tetragonal Al2Zn2Sm [I4/mmm], (101) slab, terminated by half a layer of Sm, with Al beneath / r2SCAN / tensile surface stress averaged over directions 0.8 N/m
Tb4Bi3 [I-43d], (110) surface, ending in half a plane of Tb over Bi / r2SCAN+rVV10 / tensile surface stress averaged over directions 0.4 N/m
tetragonal In2Zr [I4_1/amd], (116) slab, In2Zr-terminated, with In2Zr beneath / r2SCAN / tensile surface stress averaged over directions 2.2 N/m
tetragonal ZnMgSe2 [I-42d], (101) slab, terminated by half a layer of Se, with Mg beneath / r2SCAN+rVV10 / tensile surface stress averaged over directions 0.3 N/m
orthorhombic Tm3Li2Ge3 [Cmcm], (100) slab, Tm3Li2Ge3-terminated, with Tm3Li2Ge3 beneath / r2SCAN / tensile surface stress averaged over directions 0.7 N/m
hexagonal Ga3Zr5 [P6_3/mcm], (0001) slab, terminated by half a layer of Zr, with Zr3Ga3 beneath / r2SCAN / tensile surface stress averaged over directions 0.7 N/m
cubic InHfCu2 [Fm-3m], (111) slab, terminated by half a layer of In, with Cu beneath / r2SCAN / tensile surface stress averaged over directions 2.5 N/m
monoclinic Mn2Y2B2C [C2/m], (001) slab, Y-terminated, with B beneath / r2SCAN / tensile surface stress averaged over directions 0.8 N/m
orthorhombic WTi [Pmmn], (011) slab, terminated by half a layer of Ti, with WTi beneath / r2SCAN / tensile surface stress averaged over directions 2.9 N/m
monoclinic Ag2SiTe3 [P2_1/c], (001) slab, Ag-terminated, with Te beneath / r2SCAN+rVV10 / tensile surface stress averaged over directions 0.0 N/m
rhombohedral InGeTe2 [R-3m], (10-14) slab, InGeTe2-terminated, with InGeTe2 beneath / r2SCAN+rVV10 / tensile surface stress averaged over directions 0.8 N/m
orthorhombic Al6Mn [Cmcm], (111) slab, Al-terminated, with Al and Al beneath / r2SCAN / tensile surface stress averaged over directions 0.9 N/m
hexagonal TiLa3Sb5 [P6_3/mcm], (10-11) slab, terminated by half a layer of TiSb2, with La beneath / r2SCAN+rVV10 / tensile surface stress averaged over directions 1.5 N/m
Heusler SnMnRh2 [Fm-3m], (100) slab, terminated by half a layer of MnSn, with 2 Rh beneath / r2SCAN / tensile surface stress averaged over directions 2.6 N/m
tetragonal Ni4Co3 [I4/mmm], (101) slab, Ni-terminated, with Co, Ni, Co, Ni and Co beneath / r2SCAN / tensile surface stress averaged over directions 1.5 N/m
orthorhombic Ti5CaO11 [Pnma], (010) slab, O-terminated, with O and Ti2O beneath / r2SCAN / tensile surface stress averaged over directions 3.9 N/m
orthorhombic Y3Ge4 [Cmcm], (010) slab, terminated by half a layer of Ge, with Y beneath / r2SCAN / tensile surface stress averaged over directions 0.6 N/m
cubic GaNiGe [F-43m], (110) slab, terminated by half a layer of GaNiGe, with GaNiGe beneath / r2SCAN / tensile surface stress averaged over directions 1.2 N/m
trigonal GaCo3Ti2 [P-3m1], (11-20) slab, GaCo3Ti2-terminated, with GaCo3Ti2 beneath / r2SCAN / tensile surface stress averaged over directions 2.5 N/m
orthorhombic PdY2 [Pnma], (100) slab, Y-terminated, with Y and Pd beneath / r2SCAN / tensile surface stress averaged over directions 1.7 N/m
HoCuS2 [Pnma], (001) surface, ending in Cu over half a plane of S and 2 Ho / r2SCAN (remark: 4f levels left out) / tensile surface stress averaged over directions 0.3 N/m
Magnéli phase V7O13, (001) slab, O-terminated, with V2O, O and O beneath / r2SCAN / tensile surface stress averaged over directions 1.1 N/m
eta-carbide Fe6W6C, (100) slab, terminated by half a layer of Fe, with 2 Fe and W beneath / r2SCAN / tensile surface stress averaged over directions 3.5 N/m
orthorhombic MnF5 [Pnma], (021) slab, terminated by half a layer of F, with F, 2 F, Mn, 2 F, half a layer of F and F beneath / r2SCAN+rVV10 (remark: The electron affinity lies outside the usual range, so it may be wrong) / tensile surface stress averaged over directions 0.2 N/m
tetragonal Ta2La2BaN6 [I4/mmm], (101) slab, TaN-terminated, with N beneath / r2SCAN / tensile surface stress averaged over directions 2.3 N/m
L10 ZnNi, (100) slab, terminated by half a layer of Ni, with Zn beneath / r2SCAN / tensile surface stress averaged over directions 1.7 N/m
monoclinic SnMn2Sr2O8 [C2/m], (100) slab, Sr-terminated, with 4 O beneath / r2SCAN+U / tensile surface stress averaged over directions -0.3 N/m
Rh2CuGe [Fm-3m], (100) surface, ending in half a plane of Rh over CuGe / r2SCAN / tensile surface stress averaged over directions 2.8 N/m
Pa3Sb4 [I-43d], (100) surface, ending in half a plane of Pa over 2 Sb / r2SCAN+rVV10 / tensile surface stress averaged over directions 0.7 N/m
tetragonal RhNbBaAs2 [I-4m2], (001) slab, terminated by half a layer of Ba, with As beneath / r2SCAN / tensile surface stress averaged over directions 0.9 N/m
β-Mn-type Al2Mo3C, (100) slab, Mo-terminated, with Al beneath / r2SCAN / tensile surface stress averaged over directions 1.9 N/m
tetragonal WRh2O6 [P4_2/mnm], (110) slab, terminated by O (out of 3 O), with 2 O (out of 3 O) and Rh4W2O6 beneath / r2SCAN / tensile surface stress averaged over directions 1.0 N/m